Simulation summary

We ran B3LYP-D4/C-PCM with no outer waters on [MoOF(OH)3(H2O)]⁻ in aqueous solution (distorted octahedral, doublet) and found that its molybdenum–fluorine bond length is 1.983 Å, its Mo–O(oxido) bond length is 1.698 Å, its shortest molybdenum–hydroxide bond length is 1.971 Å, its maximum Mo–O bond length to a hydroxide ligand is 1.985 Å and its r(Mo–O_water) is 2.629 Å.